We ran r2SCAN + T-matrix and Boltzmann transport on In(C) in 4H-silicon carbide [#186] (4H phase, 1×10²⁰ defects/cm³ on C h sites, +1 charge state, spin moment 2 μ_B each, excluding scattering by free carriers, isotropic average) (remark: this method missed its lab check on dopants that give free carriers; the defect's scattering is probably a little low; leaves out scattering by the defect's spin or reorientation) and found that its κ_ph at T = 200 K is 171 W m⁻¹ K⁻¹, its κ_ph at T = 400 K is 95.8 W m⁻¹ K⁻¹ and its κ_ph at T = 600 K is 71.6 W m⁻¹ K⁻¹.

When Si(Hf) in baddeleyite-type hafnium oxide (direction-averaged, q = -2, n_def = 1e20 cm⁻³, carrier-phonon scattering not included) is calculated with HSE06 (partly with r2SCAN force constants) + T-matrix and Boltzmann transport (remark: the same calculation in r2SCAN missed its lab check on dopants that give free carriers; the defect's scattering is probably a little low; the host's anharmonic force constants fit less well than usual), the κ_ph at T = 200 K is 15.6 W m⁻¹ K⁻¹, the κ_ph at T = 400 K is 8.25 W m⁻¹ K⁻¹ and the κ_ph at T = 600 K is 5.80 W m⁻¹ K⁻¹.

When Te on P's site in zinc-blende InP [F-43m] (charge +1, no free-carrier scattering, 1e20 defects/cm³) is calculated with HSE06 (partly with r2SCAN force constants) + T-matrix and Boltzmann transport (remark: the same calculation in r2SCAN missed its lab check on dopants that give free carriers; the defect's scattering is probably a little low), the κ_ph at T = 200 K is 39.4 W m⁻¹ K⁻¹, the κ_ph at T = 400 K is 22.1 W m⁻¹ K⁻¹ and the κ_ph at T = 600 K is 15.2 W m⁻¹ K⁻¹.

When Mn(Ga) in gallium nitride (GaN) (isotropic average, defect density 1e20 cm-3, -1 charge state, 5 unpaired spins, electron-phonon scattering not included) is calculated with PBEsol (partly with r2SCAN force constants) + T-matrix and Boltzmann transport (remark: the same calculation in r2SCAN missed its lab check on dopants that give free carriers; the defect's scattering is probably a little low; leaves out scattering by the defect's spin or reorientation), the κ_ph at T = 200 K is 243 W m⁻¹ K⁻¹, the κ_ph at T = 400 K is 118 W m⁻¹ K⁻¹ and the κ_ph at T = 600 K is 78.6 W m⁻¹ K⁻¹.

When Na(C) in diamond (carbon) (defect conc. 1E20/cm3, q = +1, 2 unpaired e⁻, excl. free-carrier scattering) is calculated with PBEsol (partly with r2SCAN force constants) + T-matrix and Boltzmann transport (remark: the same calculation in r2SCAN missed its lab check on dopants that give free carriers; leaves out scattering by the defect's spin or reorientation; rough, as its spin state depends on the k-points; sensitive to a small gap between the defect's levels), the κ_ph at T = 200 K is 881 W m⁻¹ K⁻¹, the κ_ph at T = 400 K is 477 W m⁻¹ K⁻¹ and the κ_ph at T = 600 K is 400 W m⁻¹ K⁻¹.

We ran PBEsol (partly with r2SCAN force constants) + T-matrix and Boltzmann transport on Al(Sn) in rutile tin dioxide [#136] (direction-averaged, q = -1, n_def = 1e20 cm⁻³, carrier-phonon scattering not included) (remark: the same calculation in r2SCAN missed its lab check on dopants that give free carriers; the defect's scattering is probably a little low) and found that its κ_ph at T = 200 K is 48.4 W m⁻¹ K⁻¹, its κ_ph at T = 400 K is 23.4 W m⁻¹ K⁻¹ and its κ_ph at T = 600 K is 15.4 W m⁻¹ K⁻¹.

When Mg(i) in aluminum arsenide (AlAs) (q = +2, defect density 1×10²⁰ cm⁻³, without phonon-carrier scattering) is calculated with PBEsol (partly with r2SCAN force constants) + T-matrix and Boltzmann transport (remark: the same calculation in r2SCAN missed its lab check on dopants that give free carriers; the defect's scattering is probably a little low), the κ_ph at T = 200 K is 62.5 W m⁻¹ K⁻¹, the κ_ph at T = 400 K is 32.0 W m⁻¹ K⁻¹ and the κ_ph at T = 600 K is 21.4 W m⁻¹ K⁻¹.

We ran r2SCAN + T-matrix and Boltzmann transport on F(O) in wurtzite beryllium oxide (direction-averaged, q = +1, n_def = 1e20 cm⁻³, carrier-phonon scattering not included) (remark: this method missed its lab check on dopants that give free carriers; the defect's scattering is probably a little low) and found that its κ_ph at T = 200 K is 382 W m⁻¹ K⁻¹, its κ_ph at T = 400 K is 176 W m⁻¹ K⁻¹ and its κ_ph at T = 600 K is 113 W m⁻¹ K⁻¹.

When Se(Si) in silicon (Si) (1 × 10²⁰ cm⁻³ defects in the +1 charge state, 1 unpaired electron each, excluding scattering by free carriers) is calculated with r2SCAN + T-matrix and Boltzmann transport (remark: this method missed its lab check on dopants that give free carriers; leaves out scattering by the defect's spin or reorientation), the κ_ph at T = 200 K is 103 W m⁻¹ K⁻¹, the κ_ph at T = 400 K is 56.9 W m⁻¹ K⁻¹ and the κ_ph at T = 600 K is 40.3 W m⁻¹ K⁻¹.

We ran HSE06 (partly with r2SCAN force constants) + T-matrix and Boltzmann transport on interstitial Zn in diamond-cubic Ge [Fd-3m] (neutral, 1e20 defects/cm³) (remark: the same calculation in r2SCAN missed its lab check; from a small supercell, whose images affect the defect strongly) and found that its κ_ph at T = 200 K is 57.3 W m⁻¹ K⁻¹, its κ_ph at T = 400 K is 31.8 W m⁻¹ K⁻¹ and its κ_ph at T = 600 K is 22.3 W m⁻¹ K⁻¹.

When H on N's site in β-Si3N4 [P63/m] (2c (on the threefold axis) N site, charge +2, no free-carrier scattering, 1e20 defects/cm³, averaged over directions) is calculated with r2SCAN + T-matrix and Boltzmann transport (remark: this method missed its lab check on dopants that give free carriers; the defect's scattering is probably a little low; this method makes the pure crystal's conductivity far too high; rough, as a distortion around the defect is nearly unstable), the κ_ph at T = 200 K is 147 W m⁻¹ K⁻¹, the κ_ph at T = 400 K is 77.2 W m⁻¹ K⁻¹ and the κ_ph at T = 600 K is 53.9 W m⁻¹ K⁻¹.

We ran PBEsol (partly with r2SCAN force constants) + T-matrix and Boltzmann transport on Sn on Ge's site in zinc-blende GeSi [F-43m] (ordered model, neutral, 1e20 defects/cm³) (remark: the same calculation in r2SCAN missed its lab check; the real, disordered material conducts heat much less well) and found that its κ_ph at T = 200 K is 94.0 W m⁻¹ K⁻¹, its κ_ph at T = 400 K is 50.0 W m⁻¹ K⁻¹ and its κ_ph at T = 600 K is 34.7 W m⁻¹ K⁻¹.

When oxygen vacancies in magnesium oxide (MgO) (q = +2, defect density 1×10²⁰ cm⁻³, without phonon-carrier scattering) is calculated with PBEsol (partly with r2SCAN force constants) + T-matrix and Boltzmann transport (remark: the same calculation in r2SCAN missed its lab check on dopants that give free carriers; the defect's scattering is probably a little low; a lower structure may have been missed; this charge state may not be the stable one), the κ_ph at T = 200 K is 62.0 W m⁻¹ K⁻¹, the κ_ph at T = 400 K is 32.0 W m⁻¹ K⁻¹ and the κ_ph at T = 600 K is 21.2 W m⁻¹ K⁻¹.

When Sc on Ga's site in β-Ga2O3 [C2/m] (octahedral Ga site, neutral, 1e20 defects/cm³, averaged over directions) is calculated with HSE06 (partly with r2SCAN force constants) + T-matrix and Boltzmann transport (remark: the same calculation in r2SCAN missed its lab check), the κ_ph at T = 200 K is 26.3 W m⁻¹ K⁻¹, the κ_ph at T = 400 K is 11.4 W m⁻¹ K⁻¹ and the κ_ph at T = 600 K is 7.44 W m⁻¹ K⁻¹.

When Be(Ga) in rhombohedral indium gallium zinc oxide (ZnInGaO4) [#160] (ordered structure, charge state -1, phonon-carrier scattering neglected, defect concentration 1×10²⁰ cm⁻³, directionally averaged) is calculated with HSE06 (partly with r2SCAN force constants) + T-matrix and Boltzmann transport (remark: the same calculation in r2SCAN missed its lab check on dopants that give free carriers; the defect's scattering is probably a little low; the real, disordered material conducts heat much less well), the κ_ph at T = 200 K is 35.4 W m⁻¹ K⁻¹, the κ_ph at T = 400 K is 15.8 W m⁻¹ K⁻¹ and the κ_ph at T = 600 K is 10.2 W m⁻¹ K⁻¹.

When a vacancy on B's site in cubic BAs [F-43m] (charge -3, no free-carrier scattering, 1e20 defects/cm³) is calculated with r2SCAN + T-matrix and Boltzmann transport (remark: this method missed its lab check on dopants that give free carriers; a lower structure may have been missed; this charge state may not be the stable one), the κ_ph at T = 200 K is 157 W m⁻¹ K⁻¹, the κ_ph at T = 400 K is 92.6 W m⁻¹ K⁻¹ and the κ_ph at T = 600 K is 72.8 W m⁻¹ K⁻¹.

We ran PBEsol (partly with r2SCAN force constants) + T-matrix and Boltzmann transport on C(O) in corundum (alumina) (charge state -1, 1 unpaired electron, free-carrier scattering neglected, defect concentration 1×10²⁰ cm⁻³, directionally averaged) (remark: the same calculation in r2SCAN missed its lab check on dopants that give free carriers; the defect's scattering is probably a little low; leaves out scattering by the defect's spin or reorientation) and found that its κ_ph at T = 200 K is 62.9 W m⁻¹ K⁻¹, its κ_ph at T = 400 K is 23.8 W m⁻¹ K⁻¹ and its κ_ph at T = 600 K is 15.3 W m⁻¹ K⁻¹.

When arsenic-site bromine in zinc-blende GaAs [F4̄3m, No. 216] (charge +2, no free-carrier scattering, 1e20 defects/cm³) is calculated with PBEsol (partly with r2SCAN force constants) + T-matrix and Boltzmann transport (remark: the same calculation in r2SCAN missed its lab check on dopants that give free carriers; the defect's scattering is probably a little low), the κ_ph at T = 200 K is 30.6 W m⁻¹ K⁻¹, the κ_ph at T = 400 K is 17.2 W m⁻¹ K⁻¹ and the κ_ph at T = 600 K is 11.9 W m⁻¹ K⁻¹.

When N(As) in indium arsenide (InAs) (neutral point defects, number density 1·10²⁰ cm⁻³) is calculated with r2SCAN + T-matrix and Boltzmann transport (remark: this method missed its lab check; the host's gap nearly or wholly closes in this functional), the κ_ph at T = 200 K is 27.1 W m⁻¹ K⁻¹, the κ_ph at T = 400 K is 13.6 W m⁻¹ K⁻¹ and the κ_ph at T = 600 K is 8.65 W m⁻¹ K⁻¹.

We ran r2SCAN + T-matrix and Boltzmann transport on W on Al's site in wurtzite AlN [P63mc] (charge +3, no free-carrier scattering, 1e20 defects/cm³, averaged over directions) (remark: this method missed its lab check on dopants that give free carriers; the defect's scattering is probably a little low) and found that its κ_ph at T = 200 K is 112 W m⁻¹ K⁻¹, its κ_ph at T = 400 K is 74.7 W m⁻¹ K⁻¹ and its κ_ph at T = 600 K is 58.2 W m⁻¹ K⁻¹.

We ran r2SCAN + T-matrix and Boltzmann transport on Zn(Cd) in cadmium telluride (CdTe) (neutral point defects, number density 1·10²⁰ cm⁻³) (remark: this method missed its lab check; a lower structure may have been missed; this charge state may not be the stable one) and found that its κ_ph at T = 200 K is 8.82 W m⁻¹ K⁻¹, its κ_ph at T = 400 K is 3.96 W m⁻¹ K⁻¹ and its κ_ph at T = 600 K is 2.36 W m⁻¹ K⁻¹.

We ran PBEsol (partly with r2SCAN force constants) + Boltzmann transport (3- and 4-phonon and isotope scattering) on aluminum antimonide (AlSb) (remark: only informally compared with measurements) and found that its κ_ph at T = 200 K is 68.7 W m⁻¹ K⁻¹, its κ_ph at T = 300 K is 40.8 W m⁻¹ K⁻¹, its κ_ph at T = 400 K is 28.1 W m⁻¹ K⁻¹ and its κ_ph at T = 600 K is 16.7 W m⁻¹ K⁻¹. Measurements on it find a thermal conductivity of 0.6 W/(cm K) (298 K, lattice part).

When Sb on P's site in zinc-blende GaP [F-43m] (neutral, 1e20 defects/cm³) is calculated with PBEsol (partly with r2SCAN force constants) + T-matrix and Boltzmann transport (remark: the same calculation in r2SCAN missed its lab check), the κ_ph at T = 200 K is 56.0 W m⁻¹ K⁻¹, the κ_ph at T = 400 K is 30.3 W m⁻¹ K⁻¹ and the κ_ph at T = 600 K is 21.1 W m⁻¹ K⁻¹.